Simulation summary

According to ωB97X-D3(BJ), the gas-phase ligand-exchange TS for MoBr4 + SiH(CH3)3 → MoHBr3 + SiBr(CH3)3 (on the triplet surface) has a Si-Br distance (forming bond) of 2.73 Å and a Si-Br Mayer bond order (forming bond) of 0.38.